HSE06 predicts that N incorporated on the F sublattice (N_F) in trigonal yttrium oxyfluoride (with the pure elements as reservoirs) (remark: not checked against measurements) has a formation energy with Fermi level in mid gap of 7.86 eV, a most stable charge with Fermi level in mid gap of -2 e, a formation energy with Fermi level at valence band top (charge +4) of 0.24 eV, a formation energy with Fermi level at valence band top (charge +3) of 1.52 eV, a formation energy with Fermi level at valence band top (charge +2) of 3.21 eV and a formation energy with Fermi level at valence band top (charge +1) of 5.35 eV.
r²SCAN with HSE06 band edges gives Si incorporated on the Al sublattice (Si_Al) in YAG (YAG) (on the 24d site with 4 O neighbours at a mean 1.77 Å, with the pure elements as reservoirs) (remark: not checked against measurements) a formation energy with Fermi level in mid gap of -0.04 eV and a most stable charge with Fermi level in mid gap of 1 e.
HSE06 predicts that Cr incorporated on the Pb sublattice (Cr_Pb) in tetragonal lead titanate (P4mm, tetragonal) (with the pure elements as reservoirs) (remark: a hybrid suits this metal reservoir poorly; not checked against measurements) has a formation energy with Fermi level in mid gap of -1.18 eV, a most stable charge with Fermi level in mid gap of 0.00 e, a formation energy with Fermi level at valence band top (charge +3) of -3.93 eV, a formation energy with Fermi level at valence band top (charge +1) of -2.41 eV and a formation energy with Fermi level at valence band top (charge 0) of -1.18 eV.
HSE06 predicts that Sn incorporated on the Ta sublattice (Sn_Ta) in anosovite-type tantalum(V) nitride (on the 8f site with 6 N neighbours at a mean 2.09 Å, with the pure elements as reservoirs) (remark: a hybrid suits this metal reservoir poorly; not checked against measurements) has a formation energy with Fermi level in mid gap of 5.40 eV, a most stable charge with Fermi level in mid gap of -1 e, a formation energy with Fermi level at valence band top (charge +3) of 3.96 eV and a formation energy with Fermi level at valence band top (charge -1) of 6.54 eV.